YSc3Ga4 (P4/mmm) / r2SCAN / plasma frequency: 3.93 eV / rms Fermi velocity: 5.39 ×10⁵ m/s / resistivity times mean free path: 19.3 ×10⁻¹⁶ Ω m² / lowest plasma frequency: 3.78 eV / highest plasma frequency: 4.00 eV / resistivity times mean free path along best axis: 19.2 ×10⁻¹⁶ Ω m²
C4H6ON2S2 (P-1, #2) / r²SCAN+rVV10 / shear modulus: 3.8 GPa / Young's modulus: 10.2 GPa / Poisson ratio: 0.35 / density: 1.61 g/cm³ / hydrostatic bulk modulus: 10.7 GPa / universal anisotropy index: 8.3
TlPb2PuCl8 (P2/m, #10) / r²SCAN+U / sizes of spin moments (with spin-orbit coupling, Pu): 4.56 μB / net spin moment (with spin-orbit coupling): 4.86 μB per formula unit
MnFeSbO6 (P4_2nm, #102) / r²SCAN+U shifted to the HSE06 gap / refractive index at long wavelengths: 2.34 / electronic permittivity: 5.49 / refractive index at 589 nm: 2.48 / birefringence at long wavelengths: 0.155 / birefringence at 589 nm: 0.171 / Abbe number: 11